Computed values

r2SCAN on HSE06 geometries predicts that a Ta_Hf-Mg_Hf pair in ferroelectric orthorhombic hafnium(IV) oxide (charge 0, spin 1/2, about C1 symmetry, nucleus: O with 1 Mg at 2.10 Å and 2 Hf at 2.24 Å, with the most spin) (remark: this charge is never the stable one; the electron may be partly the host's own) has an electric quadrupole interaction constant eQV_zz/h of O-17 of -12.9 MHz and an integrated spin magnetization in the atom's Voronoi volume of 0.769 electrons.